With r2SCAN+rVV10, we obtain for a (110)-oriented L10 PdNi surface (No. 123) (5.6 Å thick film) (remark: doubtful: it includes the strain energy of another functional's geometry) a specific surface energy of 2.25 J/m².
Calculations on the (001) surface of rock-salt ZrN (Fm-3m) (6.9 Å film) with DFT (PBEsol) (remark: doubtful: it includes the strain energy of another functional's geometry) yield a specific surface energy of 1.63 J/m².
With DFT (PBE), we obtain for a (010)-oriented Al2 As1 Ga3 P4 surface (No. 8) (5.8 Å thick film) (remark: doubtful: it includes the strain energy of another functional's geometry) a specific surface energy of 0.83 J/m².
Calculations on a (010)-oriented Co1 Cu5 Pt1 surface (No. 8) (3.9 Å thick film) with PET-OMat-S (machine-learned potential) yield a specific surface energy of 1.78 J/m².
With PET-OMAD-S (machine-learned potential), we obtain for a (100)-oriented beta-gallium(III) oxide surface (6.1 Å thick film) a specific surface energy of 0.52 J/m².
Calculations on a (001)-oriented C3 Hf2 Zr1 surface (No. 71) (14.9 Å thick film) with DFT (PBE) yield a specific surface energy of 3.57 J/m².
With DFT (PBEsol), we obtain for a (11-20)-oriented Cu1 Lu1 S2 surface (No. 156) (3.8 Å thick film) a specific surface energy of 0.66 J/m².
Calculations on the (10-10) surface of α-Ta2C (P-3m1) (10.7 Å film) with DFT (PBE) (remark: doubtful: it includes the strain energy of another functional's geometry) yield a specific surface energy of 3.79 J/m².
With PET-OMat-S (machine-learned potential), we obtain for a (100)-oriented Ca1 Co1 Fe1 P2 surface (No. 119) (7.6 Å thick film) a specific surface energy of 1.39 J/m².
Calculations on the (10-10) surface of TiMoN2 (P-3m1) (9.9 Å film) with PET-OMAD-S (machine-learned potential) yield a specific surface energy of 1.81 J/m².
With DFT (PBEsol), we obtain for a (100)-oriented Pb6 S3 Se2 Te1 surface (No. 12) (6.4 Å thick film) a specific surface energy of 0.56 J/m².
Calculations on the (111) surface of delta-TiH2 (Fm-3m) (10.2 Å film) with DFT (PBE) yield a specific surface energy of 1.30 J/m².
With DFT (PBE), we obtain for the (110) surface of MgCuSn (F-43m) (6.6 Å film) a specific surface energy of 0.85 J/m².
Calculations on a (001)-oriented surface of stishovite (silica) (No. 136) (8.1 Å thick film) with DFT (PBE) (remark: doubtful: it includes the strain energy of another functional's geometry) yield a specific surface energy of 2.45 J/m². Experimentally, SiO2 (phase not stated) has a mean surface energy of 0.2577 J/m² (powder, filler surface in air, sum of dispersion and polar components, gravimetric wetting measurement).
With PET-OMat-S (machine-learned potential), we obtain for the (010) surface of SnS (Pnma) (4.0 Å film) a specific surface energy of 0.21 J/m².
With WC, we obtain for a (100)-oriented surface of diplatinum silicide (Pt2Si) (No. 139) (7.9 Å thick film) (remark: doubtful: it includes the strain energy of another functional's geometry) a specific surface energy of 1.95 J/m².
Calculations on the (11-20) surface of Al2PAs (R3m) (9.9 Å film) with MACE-MPA-0 (machine-learned potential) yield a specific surface energy of 0.72 J/m².
With MACE-MPA-0 (machine-learned potential), we obtain for a (10-10)-oriented wurtzite indium nitride surface (6.2 Å thick film) a specific surface energy of 1.18 J/m².
With rigid-ion Morse (force field), we obtain for the (001) surface of ZnSnO3 (C2/m) (17.4 Å film) a specific surface energy of 1.07 J/m².
Calculations on the (001) surface of rock-salt TiN (Fm-3m) (6.4 Å film) with DFT (PBE) yield a specific surface energy of 1.24 J/m².
With MACE-MPA-0 (machine-learned potential), we obtain for the (010) surface of TiTaCoAl3 (Amm2) (5.6 Å film) a specific surface energy of 1.82 J/m².
With PET-OMAD-S+D3(BJ) (machine-learned potential), we obtain for a (100)-oriented Al2 Ga2 In1 Sb5 surface (No. 44) (4.5 Å thick film) a specific surface energy of 0.70 J/m².
With revTPSS, we obtain for a (110)-oriented alpha-cesium chloride surface (8.6 Å thick film) (remark: doubtful: it includes the strain energy of another functional's geometry) a specific surface energy of 0.13 J/m².
Calculations on a (110)-oriented chalcopyrite BeSiAs2 surface (11.3 Å thick film) with DFT (r2SCAN) yield a specific surface energy of 1.00 J/m².